DFT results

When the initial uptake of bis(cyclopentadienyl)ruthenium after the inhibitor pyridine (100 Pa; a full layer wherever it stays) on bare Cu(111) versus methylated amorphous SiO2 (a model of SiOCH), with 2.8 Si-CH3 and 1.4 OH per nm² (precursor at 10 Pa) is calculated with transition-state theory on rev-vdW-DF2//r2SCAN+rVV10 (no better than guessing on published processes) (remark: this method missed its lab check on sticking probabilities; first steps on ideal surfaces, not a film's selectivity; one patch of a glass that a learned potential made; the slab may have a lower form; this approach missed its lab check on selectivity; uptake on Cu(111) is rough; uptake on SiOCH may be too low), the lg of the substrate-to-substrate uptake rate ratio, Cu(111) divided by SiOCH, T = 150 °C is 14.1, the lg of the substrate-to-substrate uptake rate ratio, Cu(111) divided by SiOCH, T = 250 °C is 10.6 and the lg of the substrate-to-substrate uptake rate ratio, Cu(111) divided by SiOCH, T = 350 °C is 8.5.